DFT results

r2SCAN+rVV10 predicts that a neutral In atom on Si's site in H-covered Si(001)-2×1, strained by −1.5% in its plane (2.29 nm² cell) has a Hirshfeld charge of the In atom (in the sixth atomic layer) of 0.09 e, a Hirshfeld charge of the In atom (in the ninth atomic layer) of 0.09 e and a Hirshfeld charge of the In atom (in the top atomic layer, without that site's H) of 0.22 e.